Simulation summary

At the LAK on r2SCAN geometries level, a Zn atom (bonded to 4 O; 3.18 Å from the defect) at interstitial H (charge -1; as a hydroxyl; nearest metals Zn at 2.5 Å, In at 2.7 Å, Zn at 2.7 Å, Ga at 3.0 Å and Zn at 3.2 Å) in a-InGaZnO₄ at a low density of 5.24 g/cm³ (remark: such values missed their lab check; a learned potential made the glass; metals trap two of the electrons, and in HSE06 such forms are almost never as stable as charge +1; includes a lasting rearrangement of the glass) shows a C_Q (e²qQ/h) of ⁶⁷Zn of 18.5 MHz.